First-principles data

tetragonal Al5P2AsN2 (#119), at 6 GPa | DFT-r2SCAN | static dielectric constant ε_0: 11